trigonal Rh2Pt7 (space group P-31m, no. 162), neutral V(Rh) defect, 27-atom host supercell, Rh-rich regime by r2SCAN+D3(BJ)-ATM => formation energy E_f 0.9 eV
tetragonal ordered Hf0.5Ti1.5CN (space group P4mm, no. 99) by r2SCAN+SOC (remark: doubtful: it includes the strain energy of another functional's geometry) => E_f -1.5 eV/atom
monoclinic Sr3Al2Sn4 (space group C2/m, no. 12) by DFT (PBEsol) => density of states N(E) averaged over approximately EF ± 0.2 eV 0.152 states/eV per atom, Hill-averaged shear modulus GH 23.35 GPa, isotropic Young's modulus in the Voigt–Reuss–Hill (VRH) scheme 59.01 GPa, Poisson's ratio (Hill) 0.264, longitudinal acoustic velocity (polycrystalline average) 3.777 km s⁻¹, vt (polycrystal) 2.140 km s⁻¹
monoclinic ordered AlP0.125As0.375Sb0.5 (space group C2, no. 5), neutral F(i) defect, 32-atom simulation cell by DFT-LDA => computed widest gap in the density of states around EF 1.155 eV, computed energy gap between occupied and unoccupied states 0.000 eV